crystal, symmetry, system, theory, remark, result
dissociative splitting of P2(ads) to 2 P(ads) over Si-terminated NbSi2 (10-12), -, -, r2SCAN+rVV10//rev-vdW-DF2, not checked against measurements; the surface itself rearranges, "reaction energy E_rxn, non-interacting separate adsorbates -0.14 eV"
a-In2O3, -, "O atom (neighbours In at 2.11 Å (which has 5 O), In at 2.22 Å (6 O), In at 2.23 Å (6 O), In at 2.26 Å (6 O)), quenched structure 1, no defects", r2SCAN meta-GGA, not checked against measurements; a learned potential made the glass, initial-state O 1s core-level binding energy shift relative to the O average in the defect-free film -0.01 eV
"InP(100)-(2×2), ending in P dimers with one H each", -, "etch step *PH + HF(g) → F (on 2 In) + *PH-H (HF splitting its H-F bond), simulation cell with a 1.39 nm² cross-section parallel to the surface", r2SCAN+rVV10, -, "d_P-H (new bond, product) 1.42 Å"
gaseous IrH(CO)3, -, name: tricarbonylhydridoiridium, ωB97M-V//ωB97X-D3(BJ), -, change in cation energy upon geometry optimization from the neutral structure -0.21 eV; negative-ion energy change on relaxing from the neutral's geometry -0.13 eV
the gas-phase reaction Al(CH3)3 + Si(NH2)4 → Al(NHSi(NH2)3)(CH3)2 + CH4, -, second reactant: a molecular model of an amino group; surface modeled: silicon nitride, ωB97M-V//ωB97X-D3(BJ), -, Eckart transmission coefficient for the highest-energy transition state at 100 °C 3.3; Eckart transmission coefficient for the highest-energy transition state at 200 °C 2.1; Eckart transmission coefficient for the highest-energy transition state at 300 °C 1.7; Eckart transmission coefficient for the highest-energy transition state at 400 °C 1.5
Au interstitial in a-W2C, -, "relaxed from the largest voids, site-averaged", PBEsol on r2SCAN geometries, not checked against measurements; a learned potential made the glass; the glass settled further at some sites, incorporation energy with respect to bulk Au 1.94 eV
SiGe (F-43m) at a substitutional Bi doping level of 3.7×10²⁰ cm⁻³ (Ge-site dopant fraction x = 1.56%), -, "ordered alloy, periodic dopants in charge state q = 0, undoped lattice parameters from r2SCAN, w/o SOC", r2SCAN meta-GGA, not checked against measurements, "EF relative to the CB edge (undoped host, equal number of excess electrons, jellium countercharge) 0.150 eV"
"m-ZrO2 (011) slab in vacuum (P21/c, 8 cation layers)", -, 1 HCl adsorbed on each surface per 38 Å² cell, one-shot HSE06 on r2SCAN+rVV10 orbitals and geometries, not checked against measurements; sensitive to the arrangement of H; the k-mesh can miss a band edge, ionisation energy I (mean of top and bottom faces) 8.75 eV; χ (mean of both faces) 3.29 eV; theoretical VBM–CBM gap (counting any surface states) 5.5 eV
bare Ru(0001), -, "surface Ru atom (bonded to 9 Ru, and to N of the adsorbate; 0.1 Å above the adsorbate-free surface's top heavy atom; one of 2 alike) beside the adsorbed product of the step Ti(NMe2)4 → Ti(NMe2)3* + NMe2*, coverage 0.99 per nm²", PBEsol ΔSCF on r2SCAN+rVV10 geometries, "its lab check passed, but had no case like this; the product may have lower forms", "EB(Ru 3d5/2) (EF = 0, calibrated to one experimental line) 279.79 eV; Ru 3d5/2 core-level shift with respect to the substrate line -0.20 eV"
amorphous In-Ga-Zn oxide (In:Ga:Zn = 1:2:1), -, "O atom (neighbours Ga at 1.89 Å (which has 4 O), Ga at 1.89 Å (4 O), Ga at 1.98 Å (5 O)), defect-free, quenched sample 3, 1 eV broadening, energy scale calibrated to ZnO's measured peak", LAK with a full core hole on r2SCAN geometries, not checked against measurements; a learned potential made the glass, oxygen K-edge photoabsorption cross section at peak 1 of 3 1.17 Mb; peak absorption cross section at the oxygen K edge (2nd peak out of 3) 0.95 Mb; O K-edge absorption cross section at the 3rd of 3 peaks 0.47 Mb
monoclinic HfO2, -, "nearest-neighbor Si_Hf–O_i pair, charge -2, on the O site with 3 Hf at 2.04 to 2.14 Å, atom: O with 3 Hf at 2.03 to 2.32 Å and 4 O at 2.42 to 2.63 Å, part of the defect", r2SCAN ΔSCF, such values missed their lab check, O 1s binding energy minus its site-averaged value in the defect-free lattice -1.32 eV; O 1s initial-state CLS vs. site-averaged O in the defect-free host -1.14 eV; final-state relaxation contribution to the O 1s BE shift from the perfect-lattice O site average -0.18 eV
zinc blende GaN with Mg on 8.33% of the cation sites and Hf on 8.33% of the cation sites, -, "stress-free, one quasi-random Ga40Mg4Hf4N48 cell", r2SCAN meta-GGA, not checked against measurements, lattice parameter a 4.553 Å
SiMe3Cl adsorbed on amorphous InGaZnO4 with 6.9 OH per nm², -, "coverage 0.86 per nm², reacted: split into SiC3H9 (on O) and Cl (on In), 1 Si-Cl bond opened", ωB97M-V//r2SCAN+rVV10, "not checked against measurements; one small patch, and a learned potential made the glass; the surface is metastable, as it has a lower form; other products may be lower", reactive adsorption energy relative to the gas-phase molecule (negative = exothermic) -1.84 eV
unsupported 5-cation-layer (111) slab cleaved from ferroelectric o-Hf0.5Zr0.5O2 (Pca21), -, "polar axis along c, alternating Hf and Zr planes, 5 H2O adsorbed per 45 Å² surface cell on each side", r2SCAN+rVV10, not checked against measurements, average cation Bader charge in cation layer 1 (counted from the positive polar surface) 2.67 e; average cation Bader charge in cation layer 2 (counted from the positive polar surface) 2.67 e; average cation Bader charge in cation layer 3 (counted from the positive polar surface) 2.67 e; average cation Bader charge in cation layer 4 (counted from the positive polar surface) 2.67 e; average cation Bader charge in cation layer 5 (counted from the positive polar surface) 2.68 e
trigonal Ni2Al3, P-3m1, O_i defect, r2SCAN meta-GGA, not checked against measurements, "E_f − E_f,min for O sites, Ni-rich limit bounded by zero native defect formation energy 0.44 eV; E_f − E_f,min for O sites, Al-rich limit bounded by zero native defect formation energy 1.43 eV; defect formation energy relative to the lowest-energy O site, with chemical potentials halfway between their extremes 0.94 eV"
one Fe atom on defect-free freestanding single-layer 1H-WSe2, -, "adsorption site, 81-atom periodic sheet", HSE06+rVV10 on r2SCAN+rVV10 geometries, -, E_HOMO − E_vac (atom side) -4.58 eV; E_LUMO − E_vac (atom side) -3.34 eV